r²SCAN+rVV10 gives the yttrium bismuth antimonide Y4BiSb3 (Pm-3m) a bulk modulus of 64 GPa.
r²SCAN gives the palladium indium boride Pd6In2B (Fm-3m) a bulk modulus of 162 GPa.
r²SCAN gives Sr3PdP4 (Immm) a bulk modulus of 62 GPa.
r²SCAN+rVV10 gives Ag5AsSe4 (P1) a bulk modulus of 34 GPa.
r²SCAN+U predicts that the indium molybdenum oxide InMoO4 (P-3m1) has a bulk modulus of 39 GPa.
r²SCAN gives Zr4Ni3Al16 (P4/mmm) a bulk modulus of 118 GPa.
r²SCAN gives the calcium zirconium sulfide CaZr4S8 (R-3m) a bulk modulus of 46 GPa.
r²SCAN+rVV10 gives Ag(C4H4N2)(NO2) (C2/c) a bulk modulus of 23 GPa.
r²SCAN predicts that dolomite-type SrSn(BO3)2 has a bulk modulus of 118 GPa.
r²SCAN gives TaPd12In3 intermetallic (P4/mmm) a bulk modulus of 171 GPa.
r²SCAN+rVV10 gives the magnesium indium gallium telluride MgInGaTe4 (I-4) a bulk modulus of 30 GPa.
r²SCAN+rVV10 gives the lanthanum cobalt nitride La2CoN (Immm) a bulk modulus of 55 GPa.